Simulation summary

CaAl$_{3}$ in R-3m, #166 by DFT-r2SCAN => reflectance at 450 nm 65 %, reflectance at 550 nm 65 %, reflectance at 633 nm 68 %, reflectance at 650 nm 68 %
Ca4ScGa5 in P4/mmm by DFT-r2SCAN => reflectance at 450 nm 53 %, reflectance at 550 nm 59 %, reflectance at 633 nm 59 %, reflectance at 650 nm 59 %
Ag$_{3}$ZrF$_{8}$ in Pm-3m, #221 by DFT-r2SCAN => reflectance at 450 nm 10 %, reflectance at 550 nm 7 %, reflectance at 633 nm 6 %, reflectance at 650 nm 6 %
Hf$_{3}$PtN in Cmcm, #63 by DFT-r2SCAN => reflectance at 450 nm 47 %, reflectance at 550 nm 51 %, reflectance at 633 nm 53 %, reflectance at 650 nm 54 %
La$_{5}$BiSb$_{4}$ in R-3m, #166 by r²SCAN+rVV10 => reflectance at 450 nm 38 %, reflectance at 550 nm 37 %, reflectance at 633 nm 36 %, reflectance at 650 nm 35 %
Ta$_{3}$Ir in Pm-3n, #223 by DFT-r2SCAN => reflectance at 450 nm 68 %, reflectance at 550 nm 62 %, reflectance at 633 nm 60 %, reflectance at 650 nm 60 %
La$_{2}$Pd$_{4}$AlGe$_{3}$ in P-4m2, #115 by DFT-r2SCAN => reflectance at 450 nm 41 %, reflectance at 550 nm 50 %, reflectance at 633 nm 54 %, reflectance at 650 nm 54 %
Hf$_{5}$Si$_{4}$ in P6$_{3}$/mcm, #193 by DFT-r2SCAN => reflectance at 450 nm 48 %, reflectance at 550 nm 51 %, reflectance at 633 nm 52 %, reflectance at 650 nm 53 %
YMgAgCd in F-43m, #216 by DFT-r2SCAN => reflectance at 450 nm 44 %, reflectance at 550 nm 31 %, reflectance at 633 nm 49 %, reflectance at 650 nm 55 %
Sc2ZnAl3 in Pmm2 by DFT-r2SCAN => reflectance at 450 nm 45 %, reflectance at 550 nm 50 %, reflectance at 633 nm 53 %, reflectance at 650 nm 54 %
LaNb$_{6}$Sn$_{5}$ in R-3m, #166 by DFT-r2SCAN => reflectance at 450 nm 50 %, reflectance at 550 nm 48 %, reflectance at 633 nm 51 %, reflectance at 650 nm 51 %
La$_{3}$Pd$_{8}$Au in R3m, #160 by DFT-r2SCAN => reflectance at 450 nm 51 %, reflectance at 550 nm 53 %, reflectance at 633 nm 52 %, reflectance at 650 nm 53 %
Mg3Ir3CuGa2 in P-62m by DFT-r2SCAN => reflectance at 450 nm 45 %, reflectance at 550 nm 51 %, reflectance at 633 nm 56 %, reflectance at 650 nm 56 %
Pd5Cu2Bi in I4/mmm by DFT-r2SCAN => reflectance at 450 nm 59 %, reflectance at 550 nm 63 %, reflectance at 633 nm 64 %, reflectance at 650 nm 64 %
MgPd$_{2}$Cu$_{2}$ in C2/m, #12 by DFT-r2SCAN => reflectance at 450 nm 53 %, reflectance at 550 nm 58 %, reflectance at 633 nm 60 %, reflectance at 650 nm 61 %
TiTa$_{4}$B$_{6}$ in Cmmm, #65 by DFT-r2SCAN => reflectance at 450 nm 45 %, reflectance at 550 nm 51 %, reflectance at 633 nm 55 %, reflectance at 650 nm 56 %